Calculated properties

formula & symmetry & system & functional & remark & result \\
\hline
Ag2HgGeTeS3 & Cm & Te vacancy & r2SCAN+rVV10 with HSE06 band edges & - & (0/2-) thermodynamic transition level above the valence band edge 0.70 eV; (0/2-) thermodynamic transition level below the conduction band edge 0.10 eV \\
BaCaAg2As2 & P-3m1 & (10-11) surface, ending in half a plane of Ca over Ag, from the bulk band edges & r2SCAN+rVV10 & - & E_vac − E_CBM 2.23 eV \\
ZrOS(110) surface & P213 & terminated by S over ZrOS & r2SCAN & - & surface energy per unit area 0.95 J m-2 \\
Ni5AsTe2 & I4/mmm & - & r2SCAN+rVV10 & - & strain ε of the layer when freed from the bulk -0.3 %; interlayer spacing in the crystal 9.33 Å; shortest interatomic distance between layers 3.86 Å \\
Mn3(PO4)2 & P21/c & neutral manganese monovacancy, Wyckoff 2a, (x, y, z) = (0, 0, 0), Mn-rich chemical potentials & r2SCAN+U & - & change in net magnetisation 3 Bohr magnetons \\
PrCoGa(001) surface & Pnma & terminated by Pr over Ga & r2SCAN & - & surface energy per unit area 1.29 J m-2 \\
Bi2OS2(001) surface & P4/nmm & terminated by S over Bi & r2SCAN+rVV10 & - & vertical relaxation of surface sulfur (negative towards the centre of the slab) -0.04 Å \\
LiCSO3F3 & P21/c & - & r2SCAN+rVV10 & - & monolayer thickness excluding van der Waals radii 8.79 Å; interlayer spacing in the crystal 9.79 Å; shortest interatomic distance between layers 2.77 Å \\
stannite CuZn2InS4 & I-42m & aluminum replacing zinc & DD-RSH-CAM & - & (+/0) thermodynamic transition level above the valence band edge 2.68 eV; (+/0) thermodynamic transition level below the conduction band edge 0.03 eV \\
Mg2Al2Te2S3 & P-3m1 & - & r2SCAN+rVV10 & - & energy per unit area required to peel a layer from the bulk 15.4 meV/Å^2; exfoliation energy E_exf 23 meV/atom; single-layer ionization energy (IE) 5.57 eV \\
Cs2HfF6 & P-3m1 & Sc on Hf's site & r2SCAN with HSE06 band edges & further charges may be stable & photoluminescence linewidth at room temperature for recombination of a conduction-band electron with the defect in charge state 0 0.99 eV \\
CuGePS(10-11) surface & R3m & terminated by a half layer of S over Cu and, on the other side, terminated by a half layer of S over Ge & r2SCAN & - & γ_avg 0.91 J m-2; mean direction-averaged surface stress (tensile positive) 2.1 N/m \\
LuMn4P2 & P42/mnm & - & r2SCAN & - & E_form -0.72 eV atom⁻¹ \\
AgCdAlTe3 & Cm & cadmium-on-aluminum antisite, optimal growth conditions for forming the defect & r2SCAN+rVV10 with HSE06 band edges & further charges may be stable & defect formation energy at mid-gap -0.16 eV \\
MgCdZn2Se4(110) surface & I-42m & terminated by MgCdSe2 over Zn2Se2, from the bulk band edges & HSE06 & - & E_vac − E_CBM 3.85 eV \\
PrMoO4Br(001) surface & P-1 & terminated by Br over O & r2SCAN & - & surface energy per unit area 0.46 J m-2 \\
Sr5TeSe4(310) surface & I4/m & terminated by Sr over Sr3TeSe4, from the bulk band edges & HSE06 & - & ionisation energy 5.01 eV \\
ZrO2 & Pca21 & phosphorus interstitial defect & DD-RSH-CAM & - & (5+/3+) thermodynamic transition level above the valence band edge 3.36 eV; (5+/3+) thermodynamic transition level below the conduction band edge 3.08 eV; (3+/+) thermodynamic transition level above the valence band edge 4.10 eV; (3+/+) thermodynamic transition level below the conduction band edge 2.35 eV; (+/-) thermodynamic transition level above the valence band edge 4.62 eV; (+/-) thermodynamic transition level below the conduction band edge 1.82 eV \\
BaV2(P2O7)2 & P-1 & - & r2SCAN+U & - & distance between the nearest phosphorus and oxygen atoms 1.50 Å; distance between the nearest vanadium and oxygen atoms 1.95 Å; distance between the nearest barium and oxygen atoms 2.79 Å \\
Sr2MgRhO6(001) surface & I4/m & terminated by Sr2O2 over MgRhO4, from the bulk band edges & HSE06 & - & E_vac − E_CBM 4.30 eV \\
C12H12CdN12 & P-1 & (101) surface, ending in half a plane of N over C, half a plane of N and C & r2SCAN+rVV10 & - & vertical relaxation of surface nitrogen (negative towards the centre of the slab) -0.14 Å \\
ZnO & F-43m & chromium replacing zinc, optimal growth conditions for forming the defect & r2SCAN with HSE06 band edges & further charges may be stable & defect formation energy ΔHD,q (q = +4, EF = EV) -1.52 eV; defect formation energy ΔHD,q (q = +3, EF = EV) -2.23 eV; defect formation energy ΔHD,q (q = +2, EF = EV) -2.42 eV; defect formation energy ΔHD,q (q = +1, EF = EV) -0.69 eV \\
olivine Mg2GeO4 & - & magnesium monovacancy, at (0, 0, 0) on Wyckoff site 4a, growth optimized to form this defect & r2SCAN with HSE06 band edges & - & defect formation energy ΔHD,q (q = +3, EF = EV) 3.42 eV; defect formation energy ΔHD,q (q = +2, EF = EV) 3.52 eV; defect formation energy ΔHD,q (q = -1, EF = EV) 5.68 eV; defect formation energy ΔHD,q (q = -2, EF = EV) 8.31 eV \\
Al0.891Ga0.109As & F-43m & random-alloy phase & r2SCAN & - & E_mix 1.3 meV/atom; symmetric Margules parameter W 0.026 eV per shared site; calculated density 3.87 g/cm³; relative volume of mixing ΔV_mix/V_Vegard 0.0 % \\
orthorhombic-I HfO2 & Pbca & lithium interstitial defect, optimal growth conditions for forming the defect & r2SCAN with HSE06 band edges & - & defect formation energy at mid-gap 0.18 eV \\
CuMg9O10 & C2/m & - & r2SCAN & - & volume per atom 9.3 Å³ per atom \\
CaLaPdAu(011) surface & Amm2 & terminated by a half layer of Ca over La & r2SCAN & - & E_vac − EF 2.76 eV \\
L10 MnPd & - & isolated V impurity & r2SCAN & it replaces Mn & enthalpy of solution at saturation -0.18 eV; solute-induced volume change 0.2 Å³ per solute atom; solute magnetic moment 2.5 Bohr magnetons \\
Sc3NiAl3Ge2 & P-62m & (0001) surface, ending in Sc3Ni over Al3Ge2 & r2SCAN & - & E_vac − EF 3.75 eV \\
AgScP2S6 & P-31c & P vacancy, in the growth that favours it most & r2SCAN+rVV10 with HSE06 band edges & - & defect formation energy ΔHD,q (q = +1, EF = EV) 0.64 eV; defect formation energy ΔHD,q (q = 0, EF = EV) 2.12 eV; defect formation energy ΔHD,q (q = -1, EF = EV) 3.61 eV \\
pyrite-type SnO2 & - & carbon replacing oxygen & r2SCAN with HSE06 band edges & further charges may be stable & (4+/3+) thermodynamic transition level above the valence band edge 2.48 eV; (4+/3+) thermodynamic transition level below the conduction band edge 0.09 eV; (3+/2+) thermodynamic transition level above the valence band edge 2.52 eV; (3+/2+) thermodynamic transition level below the conduction band edge 0.05 eV; (2+/+) thermodynamic transition level above the valence band edge 2.54 eV; (2+/+) thermodynamic transition level below the conduction band edge 0.02 eV \\
TiP & P63/mmc & (10-10) surface, ending in P (out of Ti2P) over 2 Ti (out of Ti2P) and 2 P & r2SCAN & - & E_vac − EF 4.42 eV \\